HSE06 gives orthorhombic SnP4O12 (#60) a calculated band gap of 5.69 eV.
r²SCAN gives monoclinic SnAg3As7 (#11) an E_f of -0.01 eV atom⁻¹.
r²SCAN gives tetragonal CoCa2 (#139) an average QTAIM charge of Ca of 1.06 e and an average QTAIM charge of Co of -2.12 e.
r²SCAN predicts that orthorhombic FeBaN3 (#63) has an electron effective mass for density of states calculations of 2.0 m_e, a 300 K effective density of conduction-band states NC of 7.2e+19 per cm³, a separation between the lowest conduction band and the next one of the same spin of 0.41 eV, a hole effective mass of 2.9 m_e, a mh* (DOS) of 5.8 m_e and a 300 K effective density of valence-band states NV of 3.5e+20 per cm³.
r²SCAN shifted to the HSE06 gap predicts that triclinic Pu3CuRb2O12 (#2) has a refractive index at 589 nm at 43° to the c axis of 2.16, a real part of the refractive index at 589 nm with the electric field 28° off the b axis of 2.33 and an index of refraction at 3° to the a-axis for a wavelength of 589 nm of 2.51.
r²SCAN predicts that Au4Al2Sn (R-3m) has a V/N of 19.2 A^3/atom.
r²SCAN gives trigonal ZrRh2Sr4O9 (#150) an electron effective mass for density of states calculations of 15 m_e, a 300 K effective density of conduction-band states NC of 1.5e+21 per cm³, a spacing of the two lowest CBs of 0.00 eV, a hole effective mass of 23 m_e, a mh* (DOS) of 18 m_e and a 300 K effective density of valence-band states NV of 1.9e+21 per cm³.
r²SCAN+U gives cubic Mn3B7O13Br a calculated minimum direct band gap of 4.47 eV.
r²SCAN gives Au4Be3 (I4/mmm) a DOS at the Fermi level of 0.21 per eV per atom.
r²SCAN predicts that rhombohedral CuPdNi2Sc4 (#166) has an average QTAIM charge of Sc of 1.52 e, an average QTAIM charge of Ni of -1.48 e, an average QTAIM charge of Pd of -1.75 e and an average QTAIM charge of Cu of -1.36 e.
r²SCAN+U gives monoclinic FeV2O10P2 (#14) an elastic stiffness C44 of 66.8 GPa, an elastic stiffness C55 of 50.4 GPa, an elastic stiffness C66 of 55.5 GPa, an elastic stiffness C15 of 14.7 GPa, an elastic stiffness C25 of 1.2 GPa and an elastic stiffness C35 of -2.2 GPa.
r²SCAN gives tetragonal AlAu14Ag (#123) a mean interband ε″ (800–2500 nm) of 23.
r²SCAN+rVV10 gives the 121Sb Mössbauer effect in tetragonal BiYb2K2Sb (#99) a δ(Sb) relative to InSb of 1.32 mm/s, an antimony nuclear quadrupole coupling e²Qq of -1.78 mm/s, a main component Vzz of the EFG tensor at Sb of 4.07 ×10²¹ V/m² and an electric field gradient asymmetry η at the antimony nucleus of 0.00.
r²SCAN gives orthorhombic Zn2PdBa (#63) an E_f of -0.47 eV atom⁻¹.
r²SCAN+U predicts that CuMnFeO4 (P4122) has a Cu 3d electron count per atom (filled states) of 9.7, a barycentre of the filled part of the Cu 3d band referenced to the valence band edge Ev of -1.39 eV, a Mn 3d electron count per atom (filled states) of 4.8, a barycentre of the filled part of the Mn 3d band referenced to the valence band edge Ev of -5.14 eV, a Fe 3d electron count per atom (filled states) of 5.7 and a barycentre of the filled part of the Fe 3d band referenced to the valence band edge Ev of -6.84 eV.
r²SCAN predicts that tetragonal Zn4Ru (#87) has a main component Vzz of the EFG tensor at Ru of 7.08 ×10²¹ V/m², an electric field gradient asymmetry η at the ruthenium nucleus of 0.00, a size of the Ru NMR quadrupolar coupling CQ of 78.7 MHz, a highest Ru NQR frequency of 23.6 MHz, a main component Vzz of the EFG tensor at Zn of 5.34 ×10²¹ V/m² and an electric field gradient asymmetry η at the zinc nucleus of 0.95.